With r2SCAN+rVV10, we obtain for the (010) surface of Ga4Se3Te3 (Cm) (8.1 Å film) (remark: doubtful: it includes the strain energy of another functional's geometry) a surface energy γ of 0.4 J m-2.

Calculations on the (001) face of tetragonal HfNi$_4$P$_2$ (P4$_2$/mnm, tetragonal) (5.3 Å film) with r2SCAN+rVV10 yield a density of states within about 0.2 eV of the Fermi energy of 0.839 states/eV per atom.

Calculations on a (101) film of EuRu$_2$As$_2$ (about 8 Å thick, with Sb for the outermost As) with PBEsol+U yield a density of states within about 0.2 eV of the Fermi energy of 0.824 states/eV per atom, a spin polarization P close to the Fermi level of 1.57 % and a maximum site-projected spin moment of 6.726 μ_B.

With PBE0, we obtain for substitutional O on the F site in rhombohedral ZnReF$_6$ (R$\bar{3}$, rhombohedral) (4.17% O) a net spin magnetic moment per cell of 9 μ_B and a maximum site-projected spin moment of 2.696 μ_B.